formula, symmetry, functional, theoretical density [g/cm^3], signed distance to the hull of all other phases (positive above) [meV atom⁻¹], cohesive energy of the solid [eV per atom]
PbMnF₆, R3̄m, r2SCAN, 6.15, -121, 4.11